First-principles data

Q: What does harmonic transition-state theory on RPBE//rev-vdW-DF2 give for the reaction MoCp2Cl2* → Mo(cyclo[CCHCHCHCH])CpCl2* + H* on Mo(110) precovered with 9.1 NH per nm² (1.75 nm² surface supercell) (remark: the layer rearranges into a higher form than its reference, and a lower one may exist; an adsorbed state may be short-lived; the layer has a lower arrangement that the search missed; the barrier may be too low, as DFT didn't follow the whole path; may be too fast, as any rise to the separated fragments isn't counted; the reactant is unbound in this method, so this means little)?
A: The log10 of the forward rate constant in s⁻¹ (200 °C) is -4.0, the log10 of the forward rate constant in s⁻¹ (300 °C) is -1.3 and the log10 of the forward rate constant in s⁻¹ (400 °C) is 0.6.

Task: estimate the harmonic transition-state theory on RPBE//rev-vdW-DF2 result for the reaction Ru(CH3)Cp(CO)2* → Ru(CH2)Cp(CO)2* + H* on Ru(0001) precovered with 7.5 NH per nm² (1.59 nm² surface supercell) (remark: the layer has a lower arrangement that the search missed; may be too fast, as any rise to the separated fragments isn't counted; the reactant is unbound in this method, so this means little).
Answer: log10 of the forward rate constant in s⁻¹ (200 °C) 1.3, log10 of the forward rate constant in s⁻¹ (300 °C) 3.2 and log10 of the forward rate constant in s⁻¹ (400 °C) 4.6

Task: estimate the harmonic transition-state theory on optB88-vdW//rev-vdW-DF2 result for CH3CH2CH2CH2(ads) → CH3CH2CHCH2(ads) + H(ads) on the Ir(100) surface (remark: the same calculation in rev-vdW-DF2 missed its lab check on barriers).
Answer: log10 of the forward rate constant in s⁻¹ (200 °C) 10.2, log10 of the forward rate constant in s⁻¹ (300 °C) 10.6, log10 of the forward rate constant in s⁻¹ (400 °C) 11.0 and log10 of the backward rate constant in s⁻¹ (300 °C, per site at unit coverages) 5.4

Q: What does harmonic transition-state theory on RPBE//rev-vdW-DF2 give for SiHCl(ads) → SiH(ads) + Cl(ads) on the Rh(100) surface (remark: the saddle is mainly another motion than the bond's breaking)?
A: The log10 of the forward rate constant in s⁻¹ (200 °C) is 12.1, the log10 of the forward rate constant in s⁻¹ (300 °C) is 12.1, the log10 of the forward rate constant in s⁻¹ (400 °C) is 12.1 and the log10 of the backward rate constant in s⁻¹ (300 °C, per site at unit coverages) is 2.5.

Task: estimate the harmonic transition-state theory on RPBE//rev-vdW-DF2 result for cleavage of iodine from surface-bound AlFI, with AlF and I both staying adsorbed, on NiAl(100) terminated by aluminum (remark: the saddle is mainly another motion than the bond's breaking).
Answer: log10 of the forward rate constant in s⁻¹ (200 °C) 11.9, log10 of the forward rate constant in s⁻¹ (300 °C) 12.0, log10 of the forward rate constant in s⁻¹ (400 °C) 12.0 and log10 of the backward rate constant in s⁻¹ (300 °C, per site at unit coverages) 5.8